Formula	Space group	System	Method	Remark	Result	measured
Tl2PbZn2S4	C2/m	-	SevenNet-l3i5 (machine-learned potential)	without LO-TO splitting	highest phonon wavenumber at q = 0 (without LO–TO splitting) 266 cm^-1	-
Al2Zr5Si3	R-3m	-	r²SCAN	-	D_calc 4.717 g/cm³; ⟨dNN⟩ 2.705 Å; unit-cell parameter a 3.701 Å; lattice parameter c 52.92 Å; average distance from the Si site to its 6 nearest neighbors 2.652 Å	-
Mg5SnS4Te2	P3m1	-	PBEsol	-	harmonic average of the effective mass of holes over crystal directions 0.488 m_e	-
SnC	R3m	-	revTPSS	doubtful: it includes the strain energy of another functional's geometry	ΔEf 0.64 eV per atom	-
Cd4S3Se	Pm	+1.5% shear, axes [100] and [001]	PBEsol	-	electron effective mass 0.10 m_e	-
In2PtGeO6	R3	-	r2SCAN+D3(BJ)	-	ΔEf -1.29 eV per atom	-
Ti2LaBaN5	P4/mmm	+1.5% strain applied along the [001] axis	PBEsol	-	power reflection coefficient at 589 nm 28.61 %; real part of the complex refractive index at 589 nm 2.933; optical constant k at λ = 589 nm 0.982; real part of the complex refractive index at 193 nm 2.040; optical constant k at λ = 193 nm 1.228	-
InCaF6	Fm-3m	biaxially strained by +3% in the (001) plane	PBEsol	doubtful: the average over energy may be far from the value at the Fermi level itself, and can even change the other way	electronic density of states near the Fermi level (within about 0.2 eV) 1.759 states/eV per atom	-
Au3CoZr2	P4mm	-	r²SCAN	-	ΔEf -0.52 eV per atom	-
Hf3Ru4Zn	R-3m	-	PET-OMat-S (machine-learned potential)	-	G_VRH 78.32 GPa; aggregate Young's modulus Y (VRH) 206.3 GPa; C11 294.0 GPa; C12 133.0 GPa; C13 135.9 GPa; C33 293.2 GPa	-
Ru2TaMg	Fm-3m	-	HSE06	-	electronic density of states near the Fermi level (within about 0.2 eV) 0.521 states/eV per atom; mean carrier speed at the Fermi energy 5.598 10⁵ m/s	-
C3H12AlN	R3m	with the lattice vectors of C3H12GaN	HSE06+D3(BJ)	-	calculated direct band gap 6.811 eV; harmonic average of the effective mass of holes over crystal directions 3.249 m_e	-
Al8AgNi6Ir	Cmmm	-	PET-OMat-S (machine-learned potential)	-	volume per atom 12.8 A^3/atom	-
PbSrH2O2ClBr	P3m1	-0.8% strain applied along the [11-20] axis	r²SCAN	-	harmonic average of the effective mass of holes over crystal directions 1.857 m_e; elastic strain energy 0.220 meV atom⁻¹; uniaxial stress σ (positive in tension) -0.343 GPa	-
MnCdTe2	R3m	-	rSCAN	not the ground state	volume per atom 33.7 A^3/atom	-
Ga4Sb3N	Pm-3m	-	BEEF-vdW	-	bulk elastic modulus 53 GPa	-
W8Co	I4/mmm	-	optPBE-vdW	-	electronic density of states near the Fermi level (within about 0.2 eV) 0.842 states/eV per atom; spin polarization near the Fermi level -3.87 %; largest single-site spin moment (m_max) 1.422 μ_B	-
Te	P3121	+2.4% strain applied along the [0001] axis	r²SCAN	-	elastic strain energy 2.624 meV atom⁻¹; uniaxial stress σ (positive in tension) 0.997 GPa	-
SnAg4	C2/m	-	optB86b-vdW	doubtful	electronic density of states near the Fermi level (within about 0.2 eV) 0.269 states/eV per atom	-
Al4CoCe	Cmcm	-	PET-OMat-S (machine-learned potential)	-	volume per atom 17.6 A^3/atom	-
BiY2O2	I4/mmm	at 2.5 GPa	r²SCAN	-	unit-cell parameter a 3.836 Å; lattice parameter c 13.29 Å; D_calc 7.108 g/cm³; ⟨dNN⟩ 2.471 Å; minimum first-shell coordination distance d_min of O 2.212 Å; d_max from O to its first coordination shell 2.212 Å	BiY2O2 (ThCr2Si2 type, I4/mmm) at ambient pressure: a = 3.873, c = 13.25 Å (polycrystal, as-synthesized sample A, powder XRD Rietveld)
M'-TaLuO4	P2/c	biaxially strained by -0.75% in the (010) plane	HSE06	doubtful: the result may have an error that comes from the set-up or the analysis	photon energy at which the absorption coefficient reaches 10 μm⁻¹ 6.229 eV; power reflection coefficient at 589 nm 12.36 %; real part of the complex refractive index at 589 nm 2.085; real part of the complex refractive index at 193 nm 2.989; optical constant k at λ = 193 nm 0.342	-
Zr4N3	R3m	-	LAK	doubtful: the average over energy may be far from the value at the Fermi level itself, and can even change the other way	electronic density of states near the Fermi level (within about 0.2 eV) 0.654 states/eV per atom	-
AuPt2Sr6	P-31m	biaxially strained by -1.2% in the (0001) plane	MS-PBEl	doubtful: the k-mesh, or the interpolation on it, may be too coarse	electronic density of states near the Fermi level (within about 0.2 eV) 0.524 states/eV per atom	-